## wurtzite zinc oxide, defect pair of zinc-site sodium and zinc-site lithium (Na_Zn–Li_Zn), q = -1, S = 1/2, approximately C1 symmetry
hybrid DFT (HSE06) results
total spin population on the Li atoms: 0.00 electrons
total spin population on the Na atoms: 0.01 electrons
total spin population on the O atoms: 0.98 electrons
total spin population on the Zn atoms: 0.01 electrons